First-principles data

At the r2SCAN level, O interstitial in low-density amorphous InGaZnO4 (5.24 g/cm³) (defect charge -1, two Zn–O bonds of 1.95 and 1.95 Å and one In–O bond of 2.11 Å) (remark: a learned potential made the glass) shows a q_Bader of that O of -1.26 e.